Calculated properties

Calculations on the (1 1 0) face of RbNbO3 in P4mm with r²SCAN+rVV10 yield a surface energy σ of 1.07 J m⁻².
With DFT-r2SCAN, we obtain for the (1 1 1) face of CaAuPb in Pnma a surface energy σ of 0.73 J m⁻².
With DFT-r2SCAN, we obtain for the (1 1 2) face of Sc3CoC4 in Immm (non-spin-polarized) a surface energy σ of 1.67 J m⁻².
Calculations on the (001) surface of ThPS in P4/nmm with DFT-r2SCAN yield a surface energy σ of 0.48 J m⁻².
With r²SCAN+rVV10, we obtain for the (01-12) face of RaUO4 in R-3m a surface energy σ of 0.59 J m⁻².
With DFT-r2SCAN, we obtain for the (0 0 1) face of IrPtSi in Pnma a surface energy σ of 2.25 J m⁻².
With DFT-r2SCAN, we obtain for the (20-21) surface of La3Mg3Ni2Al in P-62m (no spin) a surface energy σ of 0.92 J m⁻².
With DFT-r2SCAN, we obtain for the (1 0 0) face of CaAuSn in F-43m a surface energy σ of 0.79 J m⁻².
With DFT-PBE, we obtain for the (1 0 1) face of CaAuAl in Pnma a surface energy σ of 0.70 J m⁻².
Calculations on the (0 0 1) face of Ti2Ge2SbSe in P4/nmm with DFT-r2SCAN yield a surface energy σ of 0.37 J m⁻².
With r²SCAN+rVV10, we obtain for the (1 0 1) face of La4In in I4/m a surface energy σ of 1.05 J m⁻².
Calculations on the (10-14) face of CaNbN2 in R-3m with DFT-PBE yield a surface energy σ of 0.72 J m⁻².
Calculations on the (0001) face of Ti3As2S6 in R-3m with r²SCAN+rVV10 yield a surface energy σ of 0.18 J m⁻².
With r²SCAN+rVV10, we obtain for the (11-23) face of CaAuSb in P63mc a surface energy σ of 0.90 J m⁻².
With DFT-r2SCAN, we obtain for the (1 1 1) face of RbSrPd4 in F-43m (terminated at a different atomic plane) a surface energy σ of 0.80 J m⁻².
With DFT-r2SCAN, we obtain for the (112) surface of NiPtGe in P4/nmm (no spin) a surface energy σ of 1.44 J m⁻².
With r²SCAN+rVV10, we obtain for the (01-12) face of Th2N2Se in P-3m1 a surface energy σ of 1.24 J m⁻².
With r²SCAN+rVV10, we obtain for the (1 0 0) face of C15b LaMgNi4 a surface energy σ of 1.65 J m⁻².
With r²SCAN+rVV10, we obtain for the (0 1 0) face of Ca3Y8N9H2 in C2/m a surface energy σ of 1.13 J m⁻².
Calculations on the (0 0 1) face of TlNi2Se2 in I4/mmm (non-spin-polarized) with DFT-PBE yield a surface energy σ of 0.14 J m⁻².
Calculations on the (1 1 1) face of La2RhIr in Fm-3m with r²SCAN+rVV10 yield a surface energy σ of 1.00 J m⁻².
With r²SCAN+rVV10, we obtain for the (1 1 0) face of Rh2P in Fm-3m a surface energy σ of 2.17 J m⁻².
With DFT-r2SCAN, we obtain for the (1 0 -1) face of BaNiAs in P21/c (non-spin-polarized) a surface energy σ of 0.80 J m⁻².
Calculations on the (01-13) face of BaTh2N3 in P-3m1 with DFT-r2SCAN yield a surface energy σ of 0.87 J m⁻².